Within B2GP-PLYP-D3(BJ)//ωB97X-D3(BJ), the gas-phase dissociative electron attachment e⁻ + HfCl3(NHMe) → HfCl2(NHMe) + Cl⁻ (remark: not checked against measurements) is found to have a thermodynamic threshold energy at 0 K of 1.83 eV. Within transition-state theory on rev-vdW-DF2//r2SCAN+rVV10, the reaction PH3 → PH2* + H* (opening one of the surface's Si-O bonds) on dried amorphous SiO2, with strained, exposed Si and 1.4 free OH per nm² (1.45 nm² cell, gas at 10 Pa) (remark: this method missed its lab check on sticking probabilities; one patch of a glass that a learned potential made; the product can fall back, so it assumes a further step that takes 1 s; the slab has a lower form; with estimated vibrations) is found to have a log10 of the net rate per site in s⁻¹ at 150 °C, ignoring competing reactions of -5.9, a log10 of the net rate per site in s⁻¹ at 250 °C, ignoring competing reactions of -6.6, a log10 of the net rate per site in s⁻¹ at 350 °C, ignoring competing reactions of -7.3 and a log10 of the net rate per site in s⁻¹ at 450 °C, ignoring competing reactions of -7.8. Within r2SCAN, wurtzite AlN co-doped with Be (16.7% of cation sites) and Hf (16.7% of cation sites) (fully relaxed, single Al32Be8Hf8N48 SQS) (remark: the same calculation in r2SCAN+rVV10 missed its lab check) is found to have a kt2 (electromechanical coupling) of 14.6 %. A Si atom (in Cl2HSi; bonded to H and 2 Cl, and to F of the surface) of reacted SiHCl3 (split into Cl2FHSi (with F from the slab, with no bond to the surface) and Cl (on Si)) on F-covered Si(100)-p(2×1) with all dimers doubly occupied (one F per dimer Si) (surface coverage 0.85 nm⁻²) was studied in r2SCAN ΔSCF on r2SCAN+rVV10 geometries (remark: not checked against measurements; other products may be lower), where its Si 2p3/2 XPS peak shift on the binding-energy scale (zero at Si bonded to H and 3 Cl in gas-phase SiHCl3) equals -0.54 eV, its initial-state part of the Si 2p3/2 shift (relative to Si bonded to H and 3 Cl in gaseous SiHCl3) equals 0.26 eV and its final-state (screening) part of the Si 2p3/2 shift (relative to Si bonded to H and 3 Cl in gaseous SiHCl3) equals -0.80 eV. A Mg(i) center in ZnInGaO4 in No. 160 (ordered model, q = +2, n_def = 1×10²⁰ cm⁻³, T = 300 K, BTE-RTA without phonon-carrier scattering) was studied in r2SCAN + T-matrix and Boltzmann transport (remark: this method missed its lab check on dopants that give free carriers; the defect's scattering is probably a little low; the real, disordered material conducts heat much less well), where its ν at 50% cumulative κ_L equals 1.3 THz and its mean free path below which phonons carry 50% of the heat equals 290 nm. Within HSE06, a near-interface arsenic vacancy at the Al2O3/In0.5Ga0.5As(001) interface with cation termination (1.9 Å into the In0.5Ga0.5As from interface 2, the lower cation-terminated (001) face of In0.5Ga0.5As against Al2O3, at a site bonded to 2 Ga + 2 In, Fermi level at the VBM of In0.5Ga0.5As, against grey As) (remark: one site in one model; includes a wider rearrangement of the stack; not checked against measurements) is found to have a formation energy for a defect charge of +1 of 1.49 eV, a formation energy for a defect charge of 0 of 2.32 eV, a formation energy for a defect charge of -1 of 2.98 eV and a formation energy for a defect charge of -2 of 4.66 eV. Within optB88-vdW//rev-vdW-DF2, TiCpCl adsorbed on N/Ti-terminated TiN(100) (remark: the same calculation in rev-vdW-DF2 missed its lab check) is found to have a formation energy relative to Ti(s), CH4(g), HCl(g) and H2(g) of 2.02 eV. Within LAK on r2SCAN geometries, an O atom (bonded to 1 Ga and 3 Zn at 1.86 to 2.17 Å) in amorphous multicomponent oxide with In, Ga and Zn cations in a mole ratio of 1:2:1 (pristine structure from quench run 3) (remark: such values missed their lab check; a learned potential made the glass) is found to have a NQCC C_Q for ¹⁷O of 1.69 MHz. An O atom (bonded to 1 In and 3 Zn; 2.84 Å from the defect) at an O vacancy holding one H (charge +1; as H on metal; the missing O was bonded to 2 In and 1 Zn; nearest metals Zn at 1.8 Å, In at 2.0 Å, In at 2.3 Å, In at 3.3 Å and Zn at 3.5 Å) in amorphous In-Ga-Zn oxide (In:Ga:Zn = 2:1:3) was studied in r2SCAN (remark: not checked against measurements; a learned potential made the glass; without the cell's charged background, about 0.2 eV higher per unit of positive charge; with the core hole its sign may differ), where its initial-state O 1s core-level shift (CLS) from the mean O binding energy in the defect-free film equals 0.69 eV and its initial-state oxygen 1s core-electron binding energy minus that of the same atom without the defect equals 0.12 eV. HfO2 in the tetragonal P42/nmc structure with Ta replacing 3.12% of the cations and N replacing 1.56% of the anions (fully relaxed, single Hf31TaO63N SQS) was studied in r2SCAN+rVV10 (remark: the tetragonal cell is distorted, and is tetragonal only on average; the cell is held, and may deform if free; the atoms moved further after the cell was relaxed, which leaves some stress), where its effective polar-mode frequency equals 228 cm^-1. Within RPBE//rev-vdW-DF2, the decomposition of CH2CH* into C2H2* and H* over the Mo/Si-terminated (110) facet of MoSi2 in its tetragonal phase (remark: not checked against measurements) is found to have a ΔE_r (each adsorbed species calculated separately) of -0.26 eV. Within ωB97M-V//ωB97X-D3(BJ), the gas-phase dissociative electron attachment e⁻ + V(NMe2)3 → V(NMe2)2⁻ + NMe2 (remark: not checked against measurements; a ground state's spin is unsure) is found to have a thermodynamic threshold energy at 0 K of 2.72 eV. the gas-phase reaction [ZnH(vinyl)]2 → 2 ZnH(vinyl) was studied in a collision-limit estimate on PBE0-D3(BJ) (remark: not checked against measurements; at the collision or kT/h limit), where its log10 k_∞ (s⁻¹), upper bound, 200 °C equals 13.0. the isolated neutral Tc–La diatomic system (lowest unrestricted SCF solution located) was studied in scalar-relativistic r2SCAN, where its number of spin-up minus spin-down electrons with the atoms 0.35 Å apart equals 0.00, its number of spin-up minus spin-down electrons with the atoms 0.4 Å apart equals 0.00, its number of spin-up minus spin-down electrons with the atoms 0.45 Å apart equals 0.00, its number of spin-up minus spin-down electrons with the atoms 0.5 Å apart equals 0.00, its number of spin-up minus spin-down electrons with the atoms 0.6 Å apart equals 6 and its number of spin-up minus spin-down electrons with the atoms 0.8 Å apart equals 2. an antiparallel bilayer of WSi2N4 on MoSi2N4 in AbBcBbA BaAcAaB stacking (sites labeled bottom to top, uppercase for anions and lowercase for cations, strained to the same lattice parameter) was studied in rev-vdW-DF2 (remark: not checked against measurements), where its Δφ (electrostatic potential in vacuum, above minus below) equals 0.8 mV, its interlayer shear frequency ω_S in the rigid-layer model equals 22.3 cm^-1 and its layer-breathing mode (LBM) frequency for rigid layers equals 31.6 cm^-1. Within r2SCAN+rVV10, polar orthorhombic HfO2 (space group 29) with cation-site Sc at 6.25% and compensating O vacancies on 1.56% of the O sublattice (film orientation (001), biaxial strain 0%, alloy model: one Hf30Sc2O63 SQS, domain state: single, tensor axes: 1 = long axis, 3 = P direction from the fluorite reference) (remark: not checked against measurements) is found to have an out-of-plane d33,f of a substrate-clamped film of -3.08 pm/V. A Zn(Al) center in alpha-Al2O3 (charge +1, spin 1, about C3 symmetry, nucleus: O with 3 Al at 1.85 to 1.96 Å and 1 Zn at 1.93 Å, 2.71 Å from the atom with the most spin, mean of 3 alike) was studied in HSE06, where its local p-channel spin population (PAW-sphere projection) equals 0.136 electrons. rutile TiO2 with 2 La_Ti and 1 V_O per 8-f.u. cell (lowest-energy ordering identified, epitaxial (001) film strained biaxially by +2%, P1, parent rutile axes with a ≤ b, single-domain state at T = 0 K, strain held fixed) was studied in LDA (remark: the same calculation in r2SCAN+rVV10 missed its lab check; the rutile cell is partly reconstructed; r2SCAN+rVV10 missed a lab check of how strain shifts anatase's soft mode; undoped rutile TiO2 comes out much too soft), where its out-of-plane induced polarization at 1 MV/cm (softer sense) equals 2.65 μC/cm² and its energy-storage density W at 1 MV/cm normal to the film in the softer sense equals 1.32 J/cm³. Within ωB97M-V//ωB97X-D3(BJ), the gas-phase dissociative ionization e⁻ + Hmmp → CH3OCHC(CH3)2OH + H⁺ + 2 e⁻ (parent molecule: 1-methoxy-2-methyl-2-propanol) is found to have a thermodynamic threshold energy at 0 K of 17.52 eV. The P_Cu–S_Cu defect pair in Cu in No. 225 (supercell of 108 sites, pair distance 4.44 Å, ideal sites 4.37 Å apart, 2 shared host neighbours) was studied in r2SCAN, where its excess relaxation volume of the pair over the two separated defects combined equals 0.0 Å^3, its max. displacement of a matrix atom equals 0.05 Å, its Bader charge on P equals -0.56 e, its nearest P–Cu separation equals 2.51 Å, its off-center displacement of P equals 0.02 Å and its Bader charge on S equals -0.75 e. Within DD-PBE0 on r2SCAN geometries, an excess Co atom in non-crystalline HfO2 (q = +3 e, Fermi level in mid-gap, arithmetic mean over the global-minimum sites of the cells) (remark: not checked against measurements; a learned potential made the glass) is found to have a solution energy relative to a free Co atom of -2.16 eV. Within transition-state theory on optB88-vdW//r2SCAN+rVV10, MoO2Cl2 adsorbed on a full inhibitor layer of trimethoxy(propyl)silane (bound by Si(nPr)(OMe)3 → SiC6H15O3* + ½ H2; 1.8 per nm²) on bare Pt(111) surface (in-plane cell area 1.67 nm², pressure of the gas 10 Pa) (remark: not checked against measurements; with estimated vibrations) is found to have a log10(equilibrium coverage) of the molecularly adsorbed species at 400 °C, as a fraction of sites and with reactions neglected of -8.7. the Ge-Ge bond-breaking attack of HF2⁻(aq) on the GeH(GeH3)2-GeH3 cluster model of germanium (microsolvated by 3 additional H2O, c(etchant) = 1 mol/L, direct path without an adduct) was studied in PBE0-D3(BJ)/SMD//B3LYP-D4 (remark: this method missed its lab check; the change with temperature is unreliable; ωB97M-V's barriers for Ge and SiGe are far above those from measured etch rates), where its log10 of the reaction rate per bond in 1/s from the Eyring equation at 80 °C with 1 M etchant equals -13.1. Within r2SCAN-D4//ωB97X-D3(BJ), the gas-phase dissociative ionization e⁻ + Ru(allyl)Cl(CO)3 → Ru(allyl)Cl(CO)2 + CO⁺ + 2 e⁻ (remark: not checked against measurements) is found to have a thermodynamic threshold energy at 0 K of 15.46 eV.